Simulation summary

According to ωB97M(2)//PBE0-D3(BJ), the gas-phase reaction Al(N(CH3)2)2(hfac) → AlH(N(CH3)2)(hfac) + CH3NCH2 (hfac: hexafluoroacetylacetonate) (remark: the same calculation in ωB97M-V missed its lab check on main-group barriers) has a ΔH‡_298 (single step) of 221.8 kJ/mol.
At the ωB97M-V//PBE0-D3(BJ) level, the gas-phase reaction Fe(dmap)3 + H2O → Fe(OH)(dmap)2 + Hdmap (dmap: 1-dimethylamino-2-propoxo) (remark: not checked against measurements; the saddle lies below the separated products; the reactants first form a complex; the barrier from the reactants' complex may be much higher) shows a ΔH‡ (298 K), one step, relative to separated reactants of -4.3 kJ/mol, a one-step Gibbs activation energy at 298 K and 1 bar with respect to the free reactants of 48 kJ/mol, a one-step Gibbs activation energy at 500 K and 1 bar with respect to the free reactants of 83 kJ/mol and a one-step Gibbs activation energy at 700 K and 1 bar with respect to the free reactants of 118 kJ/mol.
According to r²SCAN-D4//ωB97X-D3(BJ), the gas-phase reaction Si(OCH3)3(CH2CH2CH3) + C6H5OH → Si(OCH3)2(OC6H5)(CH2CH2CH3) + CH3OH (second reactant: a molecular model of a phenolic hydroxyl; surface modeled: an oxidised carbon mask, or a resist) (remark: not checked against measurements) has an enthalpic barrier at 298 K from infinitely separated reactants along the singlet reaction path of 79.5 kJ/mol.
At the ωB97M-V//PBE0-D3(BJ) level, the gas-phase reaction Hf(MeCp)(OtBu)3 → Hf(MeCp)(OH)(OtBu)2 + Me2C=CH2 (remark: not checked against measurements) shows a ΔH^‡(298 K), single step of 251.8 kJ/mol, a single-step Gibbs free energy barrier at 298 K and 1 bar of 252 kJ/mol, a single-step Gibbs free energy barrier at 500 K and 1 bar of 252 kJ/mol and a single-step Gibbs free energy barrier at 700 K and 1 bar of 252 kJ/mol.